At the rev-vdW-DF2 level, Al3B5N8 in Pmm2 (pressurized to 0.5 GPa) shows a longest B–X distance (X = first-shell neighbor) of 1.609 Å and a ΔV/V_0 of -1.374 %. According to PBE, Mg3B5C in Amm2 (biaxial ε_∥ = +1.2%, (010) plane) has a longest B–X distance (X = first-shell neighbor) of 1.799 Å and a lattice strain perpendicular to the (010) planes of -0.285 %. At the PBEsol level, BC2N in P2221 shows a longest B–X distance (X = first-shell neighbor) of 1.582 Å. At the r2SCAN level, LaThW2B8 in Amm2 (biaxial ε_∥ = -1.5%, (001) plane) shows a longest B–X distance (X = first-shell neighbor) of 1.927 Å and a lattice strain perpendicular to the (001) planes of 0.745 %. At the PBEsol level, Co4B3 in C2/c (+3% uniaxial strain along [010]) shows a longest B–X distance (X = first-shell neighbor) of 2.327 Å and a ⟨ε_⊥⟩ of -0.992 %. According to PBE, Al3B4N6P in Imm2 (+1% biaxial strain in the (100) plane) has a longest B–X distance (X = first-shell neighbor) of 1.704 Å and a lattice strain perpendicular to the (100) planes of -0.446 %. At the PBE level, Fe4CdB4Pb in Cmmm (pressurized to 8 GPa) shows a longest B–X distance (X = first-shell neighbor) of 1.773 Å and a ΔV/V_0 of -5.525 %.